Calculated properties

Calculations on Ca8Bi3AsO2 (space group Amm2) with PBEsol yield a mean atomic volume of 25.1 Å³/atom.